Simulation summary

Crystal & Case & Method & Remark & Lower limit of log10 of the uptake rate on Cu(111) over that on SiO2 (150 °C) & Upper limit of log10 of the uptake rate on Cu(111) over that on SiO2 (150 °C) \\
\hline
bare Cu(111) versus amorphous SiO2 with 4.1 OH per nm² & initial uptake of HfCl4 after the inhibitor pivalic acid (100 Pa; a full layer wherever it stays), precursor at 10 Pa & transition-state theory on rev-vdW-DF2//r2SCAN+rVV10 (no better than guessing on published processes) & this method missed its lab check on sticking probabilities; first steps on ideal surfaces, not a film's selectivity; one patch of a glass that a learned potential made; the limits are for a further step that takes 1 s or no time; the slab has a lower form; this approach missed its lab check on selectivity; uptake on Cu(111) is rough; uptake on SiO2 may be too low & -16.2 & -9.0 \\